Calculated properties

## BeAl3As3S (Pmn21)
HSEsol results
calculated min. direct gap: 2.46 eV
calculated band gap in the presence of spin-orbit coupling: 2.38 eV
mass density: 3.56 g cm⁻³
energy relative to competing phases: 84 meV/atom

## rock-salt lead selenide
HSE06 results
calculated min. direct gap: 0.72 eV
measured: smallest direct gap 0.29 eV (rocksalt, 300 K, direct)

## zinc cyanamide (I-4m2)
B3LYP results
calculated min. direct gap: 5.23 eV
mass density: 3.21 g cm⁻³

## SrSnO2 (C2/c)
r2SCAN results
calculated min. direct gap: 1.88 eV